First-principles data

DFT-r2SCAN predicts that CuNbO3 (space group P21/c) has an average nearest-neighbor distance around Cu (CN = 3) of 1.976 angstrom.
DFT-PBEsol gives Sr4CuAg3Zn2 (space group Cm) an average nearest-neighbor distance around Cu (CN = 3) of 2.584 angstrom and an average nearest-neighbor distance around Ag (CN = 3) of 2.754 angstrom.
DFT-r2SCAN gives Sr4CdCuP2As2 (space group Cm) an average nearest-neighbor distance around Cu (CN = 3) of 2.373 angstrom and an average nearest-neighbor distance around Cd (CN = 3) of 2.648 angstrom.